Simulation summary

With r2SCAN+U, we obtain for bixbyite Ti2O3 a net magnetic moment μ of 0.4 Bohr magnetons per atom. With r2SCAN meta-GGA, we obtain for Ti2ReAl [Pmma, no. 51] a net magnetic moment μ of 0.0 Bohr magnetons per atom. With r2SCAN meta-GGA, we obtain for KNaLaNbO5 [P4/nmm, no. 129] a net magnetic moment μ of 0.0 Bohr magnetons per atom. Calculations on Al4CO4 [Cmc21] with r2SCAN+rVV10 yield a net magnetic moment μ of 0.0 Bohr magnetons per atom. With DFT (PBEsol), we obtain for BeHfN2 [P3m1] a net magnetic moment μ of 0.0 Bohr magnetons per atom. Calculations on Rb2Nb40Sb11Se4I2 [Imm2] with r2SCAN+rVV10 yield a net magnetic moment μ of 0.0 Bohr magnetons per atom. With r2SCAN meta-GGA, we obtain for LaRhO3 [Pnma] a net magnetic moment μ of 0.0 Bohr magnetons per atom. With r2SCAN meta-GGA, we obtain for Sc4Ru4Ga [I4mm, no. 107] a net magnetic moment μ of 0.0 Bohr magnetons per atom. With r2SCAN meta-GGA, we obtain for V5Mn2Ru [P4/mmm] a net magnetic moment μ of 0.1 Bohr magnetons per atom. Calculations on ZnAl [P4/nmm, no. 129] with r2SCAN meta-GGA yield a net magnetic moment μ of 0.0 Bohr magnetons per atom. With r2SCAN+rVV10, we obtain for HgCd2TeSe2 [Cc] a net magnetic moment μ of 0.0 Bohr magnetons per atom. Calculations on Ir2TaGa [Fm-3m, no. 225] with r2SCAN meta-GGA yield a net magnetic moment μ of 0.5 Bohr magnetons per atom.